P solute at the Σ9 (114)[1-10] STGB in fcc Ir, solute in place of Ir, solute density per area 0.8 nm⁻² | r²SCAN (remark: a lower structure may exist) | shortest P-Ir distance: 2.31 Å | Bader charge of the P solute: 0.31 e | expansion normal to the boundary, relative to the clean one: -0.01 Å